Calculated properties

crystal  space group  system  functional  remark  result  experiment
zinc-blende ZnS  F4̄3m  (111)-plane biaxial strain: +1%  PET-OMat-S (machine-learned potential)  -  E_strained − E_unstrained 1.875 meV per atom; ⟨σ∥⟩ (tension positive) 1.452 GPa  -
V₂TaMoO₈  Cmmm  under uniaxial strain of -2.25% in the [100] direction  BLYP  -  net magnetic moment μ 0.41 μB/atom  -
Li₂VTaO₆  R3  -  PBE  -  theoretical band gap 2.80 eV  -
cadmium metastannate  R32  -  PBEsol  -  average volume per atom 13.0 A^3/atom  -
PtNi₃GeSi₃  Pm  -  PBE  -  shortest center-to-vertex distance in the Si coordination polyhedron 2.337 Å; maximum first-shell bond length around silicon 2.851 Å  -
WMoAgAl₅  P4/mmm  -  EAM (force field)  -  elastic modulus C44 29.35 GPa; isotropic Poisson ratio (VRH) 0.333; polycrystalline P-wave velocity 3.897 km/s; polycrystalline shear wave velocity 1.951 km/s; θD^el 253.2 K  -
In₂AlP₂As  P3m1  -  MACE-MPA-0+D3(BJ) (machine-learned potential)  without LO-TO splitting  maximum zone-center phonon frequency (no LO-TO splitting) 373 cm⁻¹  -
Pb₃SnSe₄  P4/mmm  under uniaxial strain of +2.4% in the [110] direction  rSCAN  -  E_strained − E_unstrained 6.130 meV per atom; uniaxial tensile stress (negative in compression) 2.743 GPa  -
Ga₂Al₃P₅  I4̄m2  -  PBE  -  static dielectric constant ε0 11.4  -
Mo₄CoNi  R3̄m  under 3 GPa  PBE  -  relative volume change -1.725 %  -
Sr4Ti3O10  I4/mmm  +1.6% uniaxial strain along [100]  rigid-ion Morse (force field)  -  E_strained − E_unstrained 1.535 meV per atom; uniaxial tensile stress (negative in compression) 2.354 GPa  -
AuAg₂Cu₂In₇  P2  -  LAK  -  density of states within about 0.4 eV of the Fermi energy 0.346 states/eV per atom  -
Al₃Pt₂  P3̄m1  -  PBE  -  average volume per atom 16.3 A^3/atom  -
Ga₆PAs₃Sb₂  Cm  lattice parameters set to In₆PAs₃Sb₂ values  PBEsol  -  density of states within about 0.4 eV of the Fermi energy 0.420 states/eV per atom  -
Ti₄WC₅  R3̄m  -  LDA  -  density of states within about 0.2 eV of the Fermi energy 0.256 states/eV per atom  -
CoNiGeSi  P2₁  (010)-plane biaxial strain: -1%  SevenNet-0 (machine-learned potential)  -  average volume per atom 11.7 A^3/atom  -
TiHfNb₃Ru₅  Pm  -  PBEsol  doubtful: it includes the strain energy of another functional's geometry  enthalpy of formation -0.38 eV atom⁻¹  -
Y₂Ga₂AlN₅  I4̄m2  -  PBE  -  average volume per atom 14.1 A^3/atom  -
GaSc₂Al₃N₆  Amm2  -  r²SCAN  -  hole effective mass mh* harmonically averaged over directions 0.474 mₑ  -
2H delafossite copper gallium oxide  -  -  GW (G0W0 from PBE)  -  theoretical band gap 2.16 eV  CuGaO2 (delafossite): optical gap 3.6 eV (direct absorption edge)
CoNiTi₂O₆  R3  -  MACE-MPA-0 (machine-learned potential)  -  lowest ω_opt(Γ) (< 0 if imaginary) 129.3 cm⁻¹  -
YPt2AlP  P4/nmm  -  PBEsol  -  mass density 10.18 g/cc; mean nearest-neighbour distance 2.562 Å; length of lattice vector a 4.312 Å; c 9.422 Å; ⟨dNN⟩ (Al site, 5-fold coordination) 2.485 Å  -
HfZrO4  P-4m2  -  r²SCAN  -  length of lattice vector a 3.589 Å; c 5.215 Å; mass density 8.249 g/cc; mean nearest-neighbour distance 2.067 Å; shortest center-to-vertex distance in the Zr coordination polyhedron 2.070 Å; maximum first-shell bond length around zirconium 2.070 Å  -
GaAlAs₂  Cm  +2% (001) biaxial strain, out-of-plane dimension fixed  r²SCAN  -  mean nearest-neighbour distance 2.478 Å; shortest center-to-vertex distance in the Al coordination polyhedron 2.475 Å; maximum first-shell bond length around aluminum 2.502 Å  -